First-principles data

In the lab, Se (P3121) shows an electron affinity of 4.23 eV (298 K). HSE predicts that a (11-20)-oriented surface of trigonal Se (outermost layer Se, subsurface 2 Se, from the bulk band edges) has an EA of 4.0 eV.
r2SCAN with HSE06 band edges predicts that K_Ba in triclinic Ba3Nb2O2(PO4)4 (P-1, triclinic) (lattice site 2i, frac. coords [0.51, 0.77, 0.41]) (remark: further charges may be stable) has a transition level ε(0/−) measured from the VBM of 1.58 eV and a transition level ε(0/−) measured down from the CBM of 3.32 eV.